compound, space group, system, method, result
tetragonal Al₂GaP₂Sb, "I4̄m2, tetragonal", P = 1 GPa, PBEsol, lowest ω_opt(Γ) (< 0 if imaginary) 68.94 1/cm; isotropic average of the lattice thermal conductivity tensor at 300 K 22.46 W/m·K; lattice contribution to the thermal conductivity normal to the c axis at 300 K 26.12 W/m·K; Tr(κL)/3 at 300 K with zero isotopic mass variance 22.99 W/m·K
cubic PdV₂, "Fd3̄m, cubic", -, MEAM (force field), lowest ω_opt(Γ) (< 0 if imaginary) 178.8 1/cm